compound, space group, functional, ΔEf [eV atom⁻¹]
GeGa2Te4, I-4m2, PBE, -0.06
InGaAlN3, Imm2, revPBE, -0.03